Computed values

DFT-HSE06 gives the Sn_Al defect in zinc blende AlAs (space group #216) (lowest-energy structure taken separately for each charge) (remark: not checked against measurements) a principal value of the isotropic elastic dipole tensor, P, for q = +1 and E_F = E_VBM (positive = expansive) of 4.5 eV.
DFT-HSE06 predicts that the Ag_Ga defect in zinc blende GaAs (space group #216) (lowest-energy structure taken separately for each charge) has a principal value of the isotropic elastic dipole tensor, P, for q = -2 and E_F = E_VBM (positive = expansive) of 3.3 eV.
DFT-HSE06 gives the Ag_Zn defect in zinc blende ZnSe (lowest-energy structure taken separately for each charge) (remark: not checked against measurements) a principal value of the isotropic elastic dipole tensor, P, for q = -1 and E_F = E_VBM (positive = expansive) of 2.8 eV.
DFT-HSE06 gives the La_i defect in zinc blende InP (space group #216) (at the energy minimum of the migration path) (remark: a rival form or path lies close; the same calculation in r2SCAN missed its lab check) a principal value of the isotropic elastic dipole tensor, P, for q = +3 and E_F = E_VBM (positive = expansive) of 21.0 eV.